Calculated properties

When Pt replacing Pd (Pt_{Pd}) (site 4 of 4) in Nb2Pd9In (P4/mmm) (1 in 18) is calculated with r2SCAN, the lattice constant a is 3.957 Å, the lattice constant c is 11.95 Å, the mean distance from the doped site to its 12 nearest neighbours is 2.809 Å and the change in volume per atom is 0.146 %.
We ran r2SCAN+rVV10 on Ba2CuAsO (P2_1/m) and found that its energy of formation is -1.62 eV per atom.
We ran mBEEF on NiCu5 (P-3m1) and found that its calculated band gap is 0.00 eV.
We ran PBEsol on the neutral N interstitial (N_{i}) in Ba4SrIn6 (P-6m2) (33-atom cell) and found that its density of states within about 0.4 eV of the Fermi level is 0.650 states/eV per atom.
We ran optPBE-vdW on Li substituting for Al in hcp Al (P63/mmc) (2.78% Li) (remark: doubtful) and found that its density of states within about 0.4 eV of the Fermi level is 0.388 states/eV per atom.
We ran r2SCAN on Pt4Pd5In4 (P-1) and found that its lattice constant a is 4.116 Å, its lattice constant b is 7.492 Å and its lattice constant c is 7.492 Å.
We ran r2SCAN+SOC on a neutral Mg vacancy (site 2 of 3) in Sr2Mg4SnGe3 (P-4m2) (30-atom cell) and found that its density of states within about 0.4 eV of the Fermi level is 0.340 states/eV per atom.
When the (10-11) surface of Pd2Ni2Zn3 (R-3m) (3.5 Å film) is calculated with HSEsol (remark: doubtful: it includes the strain energy of another functional's geometry), the surface energy is 1.72 J/m².